DFT results

## Sc5Sb4S(100) [I4/mmm], 4.0 Å thick film
r²SCAN results
surface energy: 0.88 J/m2

## Ru5Pt(11-20) [P-6m2], 6.8 Å thick film
r²SCAN results
surface energy: 3.26 J/m2